Calculated properties

| crystal | space group | system | theory | remark | result |
|---|---|---|---|---|---|
| monoclinic PdPtAs₄ | P2₁/c, monoclinic | - | optB88-vdW | doubtful: it includes the strain energy of another functional's geometry | energy of mixing ΔE_mix (reference states: PtAs₂ and PdAs₂, both in space group Pa3̄) 0.826 meV per atom |
| tetragonal CoNiAl₂ | P4/mmm, tetragonal | - | SevenNet-l3i5 (machine-learned potential) | - | average volume per atom 11.9 Å³/atom |
| rhombohedral GaAl₃O₆ | R3, rhombohedral | neutral Al vacancy (VAl) (site 3 of 3), 40-atom supercell, referenced to the pure elements | PBEsol | doubtful | energy of formation 12.23 eV |
| monoclinic GeSi₂ | C2/m, monoclinic | - | PBE | - | E_form 0.02 eV/atom |
| TiCu | - | (11-20) film, with a thickness of about 8 Å | PBEsol | - | mean density of states in a window of roughly ±0.2 eV centred on EF 1.212 states/eV per atom |
| orthorhombic BaSr(010) slab | Cmmm, orthorhombic | 6.7 Å thick | PBE | - | electron work function 2.48 eV |
| Pb8Se5S3 | - | sheet | optB88-vdW | doubtful: the cell and its end members may not have kept one structure | mixing energy relative to isostructural PbSe and PbS sheets 7.710 meV per atom |
| rhombohedral Si₂GeSn | R3m, rhombohedral | - | r2SCAN | doubtful: it includes the strain energy of another functional's geometry | E_form 0.12 eV/atom |
| TaMoSe4 | Pmmn | sheet, 1 layer | PBE+D3(BJ) | - | mean nearest-neighbour distance 2.558 Å; geometric thickness (center to center of the outermost atoms) 3.364 Å; cell parameter a 3.367 Å; b 5.842 Å |
| rhombohedral SbVC₂ | R3m, rhombohedral | - | PBE+D3(BJ) | doubtful: the gap is so narrow that the bands may be crossed or inverted | calculated minimum direct band gap 0.723 eV |
| monoclinic Co₂Ag₂Si₃Ge | Pm, monoclinic | - | PBEsol | - | ρ 7.220 g/cm³; mean nearest-neighbour distance 2.336 Å; cell parameter a 5.402 Å; b 3.361 Å; lattice parameter c 6.214 Å; ∠(a, c) of the conventional cell 90.45 ° |
| TiSn2S6 | C2/m | - | MACE-MPA-0+D3(BJ) (machine-learned potential) | - | average volume per atom 20.8 Å³/atom |